## K6 P5 Zn1 in #59
r2SCAN+rVV10 results
g(EF): 0.13 per eV per atom

## Ga3 Sn1 Sr1 in #44
r2SCAN results
g(EF): 0.24 per eV per atom

## In1 Ni4 Zr1 in #216
r2SCAN results
g(EF): 0.79 per eV per atom

## Ag4 Mg5 Sc1 in #123
r2SCAN results
g(EF): 0.46 per eV per atom

## NiRuCuGe in F-43m
r2SCAN results
g(EF): 0.47 per eV per atom

## Ba1 Hf1 Pt1 in #129
r2SCAN results
g(EF): 1.00 per eV per atom

## Pt5 Si1 Ti1 in #123
r2SCAN results
g(EF): 0.20 per eV per atom

## Au3 Cu4 in #139
r2SCAN results
g(EF): 0.28 per eV per atom

## Ag2CuGeS4 in Pmn21
r2SCAN results
g(EF): 0.66 per eV per atom

## Ag2 Au1 Ba1 Mg4 in #166
r2SCAN results
g(EF): 0.52 per eV per atom

## Ru2AlAs in P4/mmm
r2SCAN results
g(EF): 0.24 per eV per atom

## Al1 La2 Sn8 in #123
r2SCAN results
g(EF): 0.52 per eV per atom